{"compound": "Ti3Nb2Zn3", "space_group": "Immm", "method": "r2SCAN meta-GGA", "Bader partial charge averaged over Ti sites [e]": 0.99, "Bader partial charge averaged over Nb sites [e]": 0.03, "Bader partial charge averaged over Zn sites [e]": -1.01}
{"compound": "ZnCl2", "space_group": "Pna21", "method": "r2SCAN+rVV10", "Bader partial charge averaged over Zn sites [e]": 1.18, "Bader partial charge averaged over Cl sites [e]": -0.59}